{"formula": "W(CO)6 adsorbed on bare AlN(10-10)", "case": "coverage 1.08 per nm², reacted: split into WC6O5 (on Al and N) and O (on Al), 1 C-O bond opened", "xc": "HSE06-D3//r2SCAN+rVV10", "remark": "not checked against measurements; other products may be lower", "adsorption energy of the reacted state relative to the gas-phase molecule (negative if exothermic) [eV]": -6.31}
{"formula": "adsorbed O2 on bare Ru(10-10)", "case": "coverage 1.09 per nm², reacted: split into 2 × O (on Ru), 1 O-O bond opened", "xc": "r2SCAN+rVV10", "remark": "this method missed its lab check; other products may be lower", "adsorption energy of the reacted state relative to the gas-phase molecule (negative if exothermic) [eV]": -5.92}
{"formula": "CF2 adsorbate on a GaN(10-10) slab whose top Ga each carry one F and whose top N each carry one H", "case": "coverage 1.01 per nm², reacted: CF3 (with F from the surface, on Ga)", "xc": "r2SCAN+rVV10", "remark": "not checked against measurements; other products may be lower", "adsorption energy of the reacted state relative to the gas-phase molecule (negative if exothermic) [eV]": -1.49}
{"formula": "NF3/In0.5Ga0.5As(110) adsorption system with a bare substrate", "case": "coverage 0.69 per nm², reacted: split into NF2 (on As) and F (on Ga and In), 1 F-N bond opened", "xc": "RPBE-D3//r2SCAN+rVV10", "remark": "the same calculation in r2SCAN+rVV10 missed its lab check; the alloy is an ordered stand-in; other products may be lower", "adsorption energy of the reacted state relative to the gas-phase molecule (negative if exothermic) [eV]": -2.15}
{"formula": "SiH2(NHtBu)2 adsorbed on Ge(100)-(2×1), with one OH and one H on each dimer, and every OH on the same side of the row", "case": "coverage 0.39 per nm², reacted: split into SiC8H22N2O (with OH from the surface, unbound) and H (on Ge), 1 Si-H bond opened", "xc": "RPBE-D3//r2SCAN+rVV10", "remark": "not checked against measurements; other products may be lower", "adsorption energy of the reacted state relative to the gas-phase molecule (negative if exothermic) [eV]": -1.34}
{"formula": "GaMe3 adsorbed on bare amorphous Al2O3", "case": "coverage 0.90 per nm², reacted: split into GaC2H6 (on O) and CH3 (on Al), 1 Ga-C bond opened", "xc": "rev-vdW-DF2//r2SCAN+rVV10", "remark": "not checked against measurements; one small patch, and a learned potential made the glass; other products may be lower", "adsorption energy of the reacted state relative to the gas-phase molecule (negative if exothermic) [eV]": -2.18}
{"formula": "SF4 adsorbed on bare monoclinic HfO2(-111)", "case": "coverage 0.76 per nm², reacted: split into SF3 (on Hf and O) and F (on Hf), 1 S-F bond opened", "xc": "r2SCAN+rVV10", "remark": "not checked against measurements; other products may be lower", "adsorption energy of the reacted state relative to the gas-phase molecule (negative if exothermic) [eV]": -3.08}
{"formula": "ClF3 adsorbed on bare bixbyite Y2O3(111)", "case": "coverage 0.52 per nm², reacted: split into F2Cl (on Y) and F (on Y), 1 Cl-F bond opened", "xc": "HSE06-D3//r2SCAN+rVV10", "remark": "not checked against measurements; the program warned about an electronic state; the gap nearly closes, so it's sensitive to the cell and method", "adsorption energy of the reacted state relative to the gas-phase molecule (negative if exothermic) [eV]": -3.79}
{"formula": "WF6 adsorbed on hydroxylated monoclinic ZrO2(001), with 7.5 bridging OH per nm²", "case": "coverage 0.93 per nm², reacted: split into WOF5 (with O from the surface, on Zr) and F (on Zr), 1 W-F bond opened", "xc": "rev-vdW-DF2//r2SCAN+rVV10", "remark": "not checked against measurements; other products may be lower", "adsorption energy of the reacted state relative to the gas-phase molecule (negative if exothermic) [eV]": -1.69}
{"formula": "adsorbed ClF3 on bare Ni(111)", "case": "coverage 1.20 per nm², reacted: split into Cl (on Ni) and 3 × F (on Ni), 3 Cl-F bonds opened", "xc": "r2SCAN+rVV10", "remark": "this method missed its lab check", "adsorption energy of the reacted state relative to the gas-phase molecule (negative if exothermic) [eV]": -10.65}
{"formula": "MoO2Cl2 on bare Si(111)-(2×2) featuring adatoms and rest atoms", "case": "coverage 0.65 per nm², reacted: split into MoO2Cl (on Si) and Cl (on Si), 1 Mo-Cl bond opened", "xc": "ωB97M-V//r2SCAN+rVV10", "remark": "the same calculation in r2SCAN+rVV10 missed its lab check; other products may be lower", "adsorption energy of the reacted state relative to the gas-phase molecule (negative if exothermic) [eV]": -4.86}
{"formula": "adsorbed NF3 on bare Al(111)", "case": "coverage 0.91 per nm², reacted: split into N (on Al) and 3 × F (on Al), 3 F-N bonds opened", "xc": "rev-vdW-DF2", "remark": "the same calculation in r2SCAN+rVV10 missed its lab check; other products may be lower", "adsorption energy of the reacted state relative to the gas-phase molecule (negative if exothermic) [eV]": -12.79}
{"formula": "Si2H6 on unpassivated hexagonal La2O3(0001)", "case": "coverage 0.83 per nm², reacted: split into SiH3 (on O) and SiH3 (on La), 1 Si-Si bond opened", "xc": "rev-vdW-DF2//r2SCAN+rVV10", "remark": "not checked against measurements; other products may be lower", "adsorption energy of the reacted state relative to the gas-phase molecule (negative if exothermic) [eV]": -0.76}
{"formula": "HBr adsorbate on β-phase Si3N4(0001) with 6.0 Si-H and 6.0 NH nm⁻²", "case": "coverage 0.67 per nm², reacted: split into Br (unbound) and H (on N), 1 Br-H bond opened", "xc": "r2SCAN+rVV10", "remark": "not checked against measurements; other products may be lower", "adsorption energy of the reacted state relative to the gas-phase molecule (negative if exothermic) [eV]": -0.66}
{"formula": "SiH2(NHtBu)2 adsorbed on fluorinated rutile SnO2(110), with 4.7 terminal F and 4.7 bridging F per nm²", "case": "coverage 0.58 per nm², reacted: its Si on 1 F, rearranged, and in the adsorbate 1 Si-H bond opened and 1 N-H bond formed", "xc": "rev-vdW-DF2//r2SCAN+rVV10", "remark": "not checked against measurements; electrons probably enter the slab's conduction band, so it's sensitive to the cell and method; depends on the slab's thickness; other products may be lower", "adsorption energy of the reacted state relative to the gas-phase molecule (negative if exothermic) [eV]": -4.30}